{"formula": "YFe4Si2", "sg": "#58", "xc": "r2SCAN meta-GGA", "remark": "the magnetic order is undecided", "net magnetic moment [μB/atom]": 1.31}
{"formula": "CaMgTi2O6", "sg": "#137", "xc": "r2SCAN meta-GGA", "net magnetic moment [μB/atom]": 0.00}
{"formula": "ThNbC2", "sg": "#166", "xc": "r2SCAN meta-GGA", "net magnetic moment [μB/atom]": 0.00}
{"formula": "Ta11Ga4", "sg": "P2/m", "xc": "r2SCAN meta-GGA", "net magnetic moment [μB/atom]": 0.00}
{"formula": "La5Ir2O12", "sg": "#12", "xc": "r2SCAN meta-GGA", "net magnetic moment [μB/atom]": 0.00}
{"formula": "Cu16Mo8O31S", "sg": "#1", "xc": "r2SCANh", "net magnetic moment [μB/atom]": 0.00}
{"formula": "KTlO", "sg": "#12", "xc": "r2SCAN+rVV10", "net magnetic moment [μB/atom]": 0.00}
{"formula": "Hf2Ti2N3", "sg": "C2/m", "xc": "r2SCAN+rVV10", "net magnetic moment [μB/atom]": 0.00}
{"formula": "CaSiSbP", "sg": "I212121", "xc": "r2SCAN meta-GGA", "net magnetic moment [μB/atom]": 0.00}
{"formula": "Y4Te3S2", "sg": "C2/m", "xc": "r2SCAN meta-GGA", "net magnetic moment [μB/atom]": 0.00}
{"formula": "CaMgNi3B", "sg": "#191", "xc": "r2SCAN+rVV10", "net magnetic moment [μB/atom]": 0.00}
{"formula": "LiNdSn2O6", "sg": "#26", "xc": "r2SCAN meta-GGA", "remark": "4f moments left out", "net magnetic moment [μB/atom]": 0.00}
{"formula": "Ba24FeSn7O40", "sg": "#5", "xc": "r2SCANh", "remark": "the magnetic order is undecided", "net magnetic moment [μB/atom]": 0.06}
{"formula": "Ca16Mg7CuBi16", "sg": "#1", "xc": "r2SCAN+rVV10", "net magnetic moment [μB/atom]": 0.00}
{"formula": "cuprite (dicopper oxide)", "xc": "HSEsol", "net magnetic moment [μB/atom]": 0.00}
{"formula": "BiZn8O5(BO3)2(OH)3", "sg": "#5", "xc": "r2SCANh", "net magnetic moment [μB/atom]": 0.00}